DFT results

the reaction Si2Cl6* → SiCl2SiCl3* + Cl* on Si-terminated NiSi2(111) precovered with 15.6 Ni per nm², 1.15 nm² cell by harmonic transition-state theory on RPBE//rev-vdW-DF2 (remark: the saddle is mainly another motion than the bond's breaking; may be too fast, as any rise to the separated fragments isn't counted) => log10 of the reactive sticking coefficient at 300 °C -13.6
decomposition of surface-bound SiH2I2 to surface-bound SiH2I and I on Si-terminated Mo3Si(110) bearing an I precoverage of 5.9 per nm², slab cell with a surface area of 1.35 nm² by harmonic transition-state theory on r2SCAN+rVV10//rev-vdW-DF2 (remark: the same calculation in rev-vdW-DF2 missed its lab check on clean surfaces' barriers; any barrier to entering the layer is left out; only an estimate, as no saddle converged) => log10 of the reactive uptake coefficient at 300 °C, excluding site blocking by the layer -18.1
the reaction Ni(tmeda)Cl2* → Ni(CH3N(CH2)CH2CH2N(CH3)CH3)Cl2* + H* on Ni/Si-terminated NiSi(111) precovered with 7.8 Ni per nm², 1.54 nm² cell, tmeda: tetramethylethylenediamine by harmonic transition-state theory on RPBE//rev-vdW-DF2 (remark: may be too fast, as any rise to the separated fragments isn't counted; may be bound too weakly, as this method favours another spin) => log10 of the reactive sticking coefficient at 300 °C -6.2
the reaction Rh(C2H4)2(acac)* → Rh(CH3C(O)CHC(CH2)O)(C2H4)2* + H* on Rh(111) precovered with 6.4 CH3 per nm², 1.57 nm² cell, acac: acetylacetonate by harmonic transition-state theory on optB88-vdW//rev-vdW-DF2 (remark: the same calculation in rev-vdW-DF2 missed its lab check on clean surfaces' barriers; the barrier may be too high, as the path starts above the reactants' lowest state; any barrier to entering the layer is left out; may be too fast, as any rise to the separated fragments isn't counted) => log10 of the reactive uptake coefficient at 300 °C, excluding site blocking by the layer -5.2
decomposition of adsorbed Ti(CH3)Cl3 to adsorbed Ti(CH2)Cl3 and adsorbed H on silicon-terminated C54 TiSi2(111) with 5.9 preadsorbed iodine atoms per square nanometer, slab cell with a surface area of 1.36 nm² by harmonic transition-state theory on r2SCAN+rVV10//rev-vdW-DF2 (remark: the same calculation in rev-vdW-DF2 missed its lab check on clean surfaces' barriers; the layer has a lower arrangement that the search missed; the surface itself rearranges; may be too fast, as any rise to the separated fragments isn't counted) => log10 of the reactive uptake coefficient at 300 °C, excluding site blocking by the layer -16.8
reaction Co(iPr-amd)2* → Co(CH3CH(CH3)NC(CH2)NCH(CH3)CH3)(iPr-amd)* + H* on Si-terminated CoSi2(111) precovered with 6.1 H per nm², 1.49 nm² cell, iPr-amd: N,N'-diisopropylacetamidinate by harmonic transition-state theory on rev-vdW-DF2 (remark: this method missed its lab check on clean surfaces' barriers; any barrier to entering the layer is left out; may be too fast, as any rise to the separated fragments isn't counted) => log10 of the reactive uptake coefficient at 300 °C, excluding site blocking by the layer -0.1
Mo((CH3)3CN)2Cl2* → Mo(CH3C(CH2)(CH3)N)((CH3)3CN)Cl2* + H* on Mo(110) with 14.3 Al nm⁻² preadsorbed, slab cell with a surface area of 1.75 nm² by harmonic transition-state theory on rev-vdW-DF2 (remark: this method missed its lab check on clean surfaces' barriers; may be too fast, as any rise to the separated fragments isn't counted) => log10 of the reactive sticking coefficient at 300 °C 0.0
reaction Ir(cod)(Cp)* → Ir(cyclo[CCH2CH2CHCHCH2CH2CH])(Cp)* + H* on Ir(111) precovered with 7.4 O per nm², 1.61 nm² cell, cod: 1,5-cyclooctadiene by harmonic transition-state theory on RPBE//rev-vdW-DF2 (remark: the barrier may be too high, as the path starts above the reactants' lowest state; any barrier to entering the layer is left out; may be too fast, as any rise to the separated fragments isn't counted) => log10 of the reactive uptake coefficient at 300 °C, excluding site blocking by the layer -21.6
dissociation of adsorbed SiCl4 into adsorbed SiCl3 and Cl on I-covered, Si-terminated tetragonal MoSi2(112) (5.6 I nm⁻²), slab cell with a surface area of 1.24 nm² by harmonic transition-state theory on rev-vdW-DF2 (remark: this method missed its lab check on clean surfaces' barriers; the barrier may be too high, as the path starts above the reactants' lowest state; the surface itself rearranges; the layer rearranges into a higher form than its reference, and a lower one may exist; the search may have missed a lower arrangement of the layer; may be too fast, as any rise to the separated fragments isn't counted) => log10 of the reactive uptake coefficient at 300 °C, excluding site blocking by the layer -20.1
the reaction AlH(CH3)2* → Al(CH3)2* + H* on Al/Sc-terminated Al3Sc(111) precovered with 10.3 Sc per nm², 1.16 nm² cell by harmonic transition-state theory on r2SCAN+rVV10//rev-vdW-DF2 (remark: the same calculation in rev-vdW-DF2 missed its lab check on clean surfaces' barriers; may include the slab's own magnetism) => log10 of the reactive sticking coefficient at 300 °C 0.0
the reaction O2* → 2 O* on Ru(0001) precovered with 5.9 Cl per nm², 1.02 nm² cell by harmonic transition-state theory on RPBE//rev-vdW-DF2 (remark: any barrier to entering the layer is left out) => log10 of the reactive uptake coefficient at 300 °C, excluding site blocking by the layer 0.0
Pt(CH2CHCH2)2(ads) → Pt(CH2CHCH2)(CH2CHCH)(ads) + H(ads) on Si-terminated PtSi(011), axes b < a < c, at an Cl precoverage of 5.7 nm⁻², slab cell with a surface area of 1.58 nm² by harmonic transition-state theory on RPBE//rev-vdW-DF2 (remark: the layer rearranges into a higher form than its reference, and a lower one may exist; the barrier may be too low, as DFT didn't follow the whole path; may be too fast, as any rise to the separated fragments isn't counted) => log10 of the reactive uptake coefficient at 300 °C, excluding site blocking by the layer -32.8